Simulation summary

4H-SiC (P63mc) with V on 6.25% of the Si sites (3.0×10²¹ cm⁻³), periodic array of neutral dopants, site beside 4 C (quasi-cubic), at the undoped r2SCAN lattice, no spin-orbit coupling; LAK on r2SCAN geometries (remark: not checked against measurements); theoretical band-centre energy of the second-lowest majority-spin gap-state band, referenced to the VBM 1.85 eV; theoretical lowest energy of the second-lowest majority-spin impurity band in the forbidden gap, measured from the valence-band maximum 1.52 eV; theoretical E_top − E_VBM of the second-lowest majority-spin impurity band in the gap 2.01 eV; filling of the second-lowest majority-spin dopant-induced band in the gap 11 %; V site projection of the second-lowest spin-majority in-gap defect band 83 %; share of the second-lowest majority-spin intragap impurity band carried by the host atoms adjacent to the V dopant 5 %